DFT (r2SCAN) gives substitutional phosphorus on the oxygen site (P_O) in Sn₂OF₅ in C2/m, monoclinic (substitution level 1/4) a total magnetization of the cell of 1 μB and a largest local spin magnetic moment μ_spin of 0.550 μB. DFT (r2SCAN) predicts that substitutional antimony on the calcium site (Sb_Ca) in cubic pyrochlore calcium pyrotantalate (substitution level 1/8) has a total magnetization of the cell of 1 μB and a largest local spin magnetic moment μ_spin of 0.095 μB. rVV10 gives a neutral tungsten vacancy defect (Va_W) (site 2 of 2) in VW₂TaS₈ in P3m1, trigonal (36-atom host supercell) (remark: doubtful) a total magnetization of the cell of 3.193 μB. r2SCAN+D3(BJ) gives substitutional niobium on the calcium site (Nb_Ca) in CaGe₂O₅ in P1̄, triclinic (25% Nb doping) (remark: doubtful: the moment doesn't fit the electron count, so bands are partly filled on this k-mesh) a total magnetization of the cell of 2.091 μB and a largest local spin magnetic moment μ_spin of 1.175 μB. revTPSS gives substitutional tin on the phosphorus site (Sn_P) in PH₄I in P4/nmm, tetragonal (substitution level 1/8) a total magnetization of the cell of 1 μB and a largest local spin magnetic moment μ_spin of 0.072 μB. DFT (PBEsol) predicts that a neutral indium vacancy defect (Vac_In) in a sheet of InSiTe₃ (30-atom host supercell) (remark: doubtful) has a total magnetization of the cell of 0.448 μB and a largest local spin magnetic moment μ_spin of 0.018 μB. DFT-LDA gives C substituting for N (site 3 of 7) in In3GaAl3N7 in R3m (1 in 21) (remark: doubtful) a total magnetization of the cell of 0.202 μB and a largest local spin magnetic moment μ_spin of 0.023 μB. DFT (PBEsol) gives substitutional lead on the vanadium site (Pb_V) in wakefieldite (yttrium orthovanadate) (substitution level 1/6) (remark: doubtful) a total magnetization of the cell of 0.997 μB and a largest local spin magnetic moment μ_spin of 0.138 μB.